DFT results

B3LYP gives BGO (Bi4Ge3O12) (remark: of the electrons alone, at long wavelengths) an optical refractive index of 1.96 and a birefringence δ of 0.000. In the lab, it shows a refractive index of 2.15 (298 K).

r2SCAN with independent particles and HSE06's gap, at 589 nm predicts that 1:2 ordered perovskite Ba3MgTa2O9 (on the r2SCAN structure) has an optical refractive index of 2.07 and a birefringence δ of 0.0192.

DFT (PBE) predicts that orthorhombic CsPbBr3 (Pnma) (remark: of the electrons alone, at long wavelengths) has an optical refractive index of 2.06 and a birefringence δ of 0.0240.

hybrid DFT (HSE06) predicts that tetragonal YVO4 (I41/amd, no. 141) (remark: of the electrons alone, at long wavelengths) has an optical refractive index of 1.93 and a birefringence δ of 0.177. Measurements on it find a refractive index of 2.1 (tetragonal, single crystal, average index) and a size of the birefringence of 0.23 (tetragonal, single crystal, at 589 nm).

BLYP gives rock-salt NiO (remark: of the electrons alone, at long wavelengths) an optical refractive index of 4.05 and a birefringence δ of 0.000. Experiment gives it a refractive index of 2.37 (293 K) and a size of the birefringence of 0.003 (at 590 nm, thin layer, single antiferromagnetic domain below Néel temperature, optic axis [111], approximate).

DFT (r2SCAN) predicts that rutile (TiO2) (remark: of the electrons alone, at long wavelengths) has an optical refractive index of 2.64 and a birefringence δ of 0.230. When it is measured, the refractive index is 2.616 (rutile, at 589 nm, lower of two principal indices) and the size of the birefringence is 0.287 (rutile, at 589 nm).

revPBE predicts that CdCl2-type NiI2 (R-3m, no. 166) (remark: it relaxed far from the starting structure; of the electrons alone, at long wavelengths) has an optical refractive index of 2.28 and a birefringence δ of 1.06.

DFT (r2SCAN) predicts that delafossite CuAlO2 (R-3m, no. 166) (on the r2SCAN+D4 structure) (remark: of the electrons alone, at long wavelengths) has an optical refractive index of 2.30 and a birefringence δ of 0.365.

B3LYP gives rock-salt RbF (Fm-3m, no. 225) (remark: of the electrons alone, at long wavelengths) an optical refractive index of 1.40 and a birefringence δ of 0.000. In experiments on it, the refractive index is 1.396 (at 589 nm, 298 K).

DFT (r2SCAN) gives natisite-type Li2TiGeO5 (remark: of the electrons alone, at long wavelengths) an optical refractive index of 1.87 and a birefringence δ of 0.0827.

DFT (PBE) predicts that rock-salt LiCl (Fm-3m) (remark: of the electrons alone, at long wavelengths) has an optical refractive index of 1.72 and a birefringence δ of 0.000. Measurements on it find a refractive index of 1.662 (NaCl type, at 589 nm, 291 K).

HSEsol gives chalcopyrite AgGaS2 (I-42d) (remark: of the electrons alone, at long wavelengths) an optical refractive index of 2.43 and a birefringence δ of 0.0486. As measured, AgGaS2 (I-42d) has a refractive index of 2.4 (chalcopyrite) and a size of the birefringence of 0.054 (ne < no).

hybrid DFT (HSE06) gives zinc-blende ZnS (F-43m) (remark: of the electrons alone, at long wavelengths) an optical refractive index of 2.27 and a birefringence δ of 0.000. In experiments on ZnS (F-43m), the refractive index is 2.25 (zincblende, at 10600 nm). In experiments on ZnS (wurtzite, P63mc), the size of the birefringence is 0.004 (single crystal, at 1400 nm).

HSEsol predicts that monoclinic LaPO4 (P21/c, no. 14) (remark: of the electrons alone, at long wavelengths) has an optical refractive index of 1.79 and a birefringence δ of 0.0562. Experiment gives it a refractive index of 1.84 (monazite, at 589 nm, greatest principal value).

B3LYP gives NaClO3 (P213) (remark: of the electrons alone, at long wavelengths) an optical refractive index of 1.49 and a birefringence δ of 0.000. Experimentally, it has a refractive index of 1.513 (at 656.3 nm, 298 K).

DFT (r2SCAN) predicts that Bi2Mo3O12 (P21/c) (on the r2SCAN+D4 structure) (remark: of the electrons alone, at long wavelengths) has an optical refractive index of 2.27 and a birefringence δ of 0.150.